First-principles data

r2SCAN+rVV10 run on (0001)-oriented β-Si3N4 with 6.0 NH2 and 6.0 NH surface species per nm², band of the rock of CH3 bonded to N (the 3rd highest in wavenumber of 3 such; 2 modes per cell) at the reacting site after the step N-H* + Mo(NtBu)2(NMe2)2 → N-Mo(NtBu)2(NMe2)* + HNMe2, 1.5 nm² cell (remark: not checked against measurements; the product may have lower forms) finished: infrared intensity per cell for polarization perpendicular to the surface = 1.1 km/mol
HSE06 run on an O vacancy near the interface of amorphous Y2O3 on amorphous SiO2, 1.3 Å into the amorphous SiO2 from interface 1, at a site bonded to 2 Si + 1 Y, Fermi level at the VBM of amorphous Y2O3, against O2 molecules (remark: one site in one model; includes a wider rearrangement of the stack; not converged with the cell's size; not checked against measurements) finished: defect formation energy in charge state +2 = 1.02 eV, defect formation energy in charge state +1 = 3.84 eV
ωB97M-V/C-PCM//B3LYP-D4 run on aqueous hydrolytic cleavage of the Si-O bond of SiF3-OSi(OH)3 (SiO2 cluster model) with acetic acid assistance, 3 further explicit waters, etchant at 1 mol/L, associative path (remark: this method missed its lab check; a lower path may exist) finished: maximum Gibbs energy rise from the reactants or any minimum to a later transition state at 25 °C = 44.5 kJ/mol, lg(k/s⁻¹) per bond from Eyring theory at 25 °C and c(etchant) = 1 mol/L = 5.0
r2SCAN+rVV10 run on hydroxylated (-111) surface of monoclinic HfO2 with 2.3 terminal OH/nm² and 2.3 bridging OH/nm², band of the C-H stretch of CH bonded to two C and Hf (10 modes per cell) at the reacting site after the step O-H* + HfCp2Cl2 → O-Hf(C5H5)2Cl* + HCl, 1.3 nm² cell (remark: not checked against measurements; the product may have lower forms) finished: infrared intensity per cell for polarization perpendicular to the surface = 20 km/mol
LAK on r2SCAN geometries run on amorphous indium gallium oxide with an atomic In:Ga ratio of 1:5, Ga atom (bonded to 4 O; 1.90 Å from the defect) at an O vacancy with two H 4.2 and 7.2 Å away (charge +2; as one H on metal and a hydroxyl; the missing O was bonded to 3 Ga; the metals nearest to the vacant site are Ga at 1.9 Å, Ga at 2.2 Å, Ga at 2.3 Å, Ga at 3.0 Å and Ga at 3.0 Å) (remark: such values missed their lab check; a learned potential made the glass) finished: C_Q(⁷¹Ga) = 18.2 MHz
rev-vdW-DF2 run on amorphous InGaZnO4 slab bearing 6.9 OH per square nanometer of surface, band of the O-H stretch of hydrogen-bonded OH bonded to Ga and In (one mode per cell) at the reacting site after the step O-H* + HfCl4 → O-HfCl3* + HCl, 1.2 nm² cell (remark: not checked against measurements; one small patch, and a learned potential made the glass; the product may have lower forms) finished: infrared intensity per cell for polarization perpendicular to the surface = 15 km/mol
rev-vdW-DF2 run on subsurface interstitial F under the W(110) surface, the most weakly bound atom of an adsorbed layer of 10.5 F atoms/nm² (6 per cell), with the others left on the surface, most stable site 2.15 to 4.3 Å deep finished: signed vertical distance of F above the clean slab's top atoms = -3.59 angstrom, shortest d(F–W) = 2.06 angstrom, r(F···F) to the closest other F in the layer = 5.31 angstrom, net Bader charge of F = -0.83 e
r2SCAN with HSE06 band edges run on polar orthorhombic ZrO2, Cl in an interstitial position, in the growth that favours it most, with chemical potentials relative to the elements of -1.2 eV for Cl (remark: a lower state may be missing; not checked against measurements) finished: E_f(q = -3, E_F = E_VBM) = 17.56 eV, E_f(q = -4, E_F = E_VBM) = 22.82 eV
rev-vdW-DF2 run on substitutional Ir on one Al site 2.3 Å below the Al-terminated θ-CuAl2(001) surface (remark: this method missed its lab check on pure metals) finished: substitutional formation energy E_form (Ir supplied by solid iridium, Al removed to solid aluminum) = -0.61 eV, solute segregation energy (zero at the corresponding site 4.7 Å deep, negative where this site is more stable) = -0.05 eV
HSE06 run on ZrSiO4 (space group No. 141), vacancy on the Si sublattice, net spin 2 μB at charge 0 and 1 μB at charge -1 (remark: the same atoms are lower as another defect) finished: trap level E_t − E_v (0/-1) = 2.28 eV, trap depth E_c − E_t (0/-1) = 4.18 eV
r2SCAN+rVV10 run on MeOH adsorbed on hydroxylated MgO(111), with 13.1 bridging OH per nm², coverage 1.09 per nm², intact finished: shortest hydrogen bond (O-H···O), adsorbate H to acceptor = 1.71 angstrom, largest change in O-H bond length on adsorption = 0.033 angstrom, largest change in C-O bond length on adsorption = -0.011 angstrom, largest change in C-H bond length on adsorption = 0.010 angstrom
r2SCAN with half a core hole run on amorphous mixed oxide of indium, gallium and zinc in the atomic proportions 3:1:1, O atom (of a hydroxyl; neighbours Ga at 1.88 Å (which has 4 O), Zn at 2.15 Å (5 O), In at 2.32 Å (6 O); H at 1.023 Å; 1.02 Å from the defect) at interstitial H (charge +1; as a hydroxyl; nearest metals In at 2.5 Å, Ga at 2.6 Å, Zn at 2.6 Å, In at 2.6 Å and In at 2.7 Å), 1 eV broadening, energy scale calibrated to ZnO's measured peak (remark: not checked against measurements; a learned potential made the glass) finished: O K-edge XAS peak cross-section (1st of 3 peaks) = 0.96 Mb, σ_abs at O K-edge peak 2 of 3 = 0.93 Mb, O K-edge absorption cross section at the 3rd of 3 peaks = 1.12 Mb
r2SCAN on HSE06 geometries run on α-quartz GeO2 (space group No. 152), complex formed by substitutional Y on the Ge site and substitutional P on the Ge site, charge +1, spin 1/2, about C1 symmetry, nucleus: P with 4 O at 1.49 to 1.56 Å, part of the defect, 3.65 Å from the atom with the most spin (remark: a lower, rearranged state exists) finished: atomic spin population (Voronoi partitioning) = 0.000 electrons
rev-vdW-DF2 run on substitutional W on the Mo site with an adjacent H adatom in freestanding single-layer 2H-MoTe2 finished: lowest-energy charge state for a mid-gap Fermi level = 1 e
LAK on r2SCAN geometries run on amorphous In-Zn oxide (In:Zn = 1:5), Zn atom (bonded to 4 O; 3.38 Å from the defect) at an O vacancy (charge +2; the missing O was bonded to 4 Zn; nearest metals Zn at 1.9 Å, Zn at 1.9 Å, Zn at 2.1 Å, Zn at 2.3 Å and Zn at 3.4 Å) (remark: such values missed their lab check; a learned potential made the glass; includes a lasting rearrangement of the glass) finished: zinc-67 quadrupolar coupling C_Q = 19.5 MHz
ωB97X-D3(BJ) run on gaseous Cu(NH2NH)(dmap), dmap: 1-dimethylamino-2-propoxide finished: molecular dipole moment = 3.46 D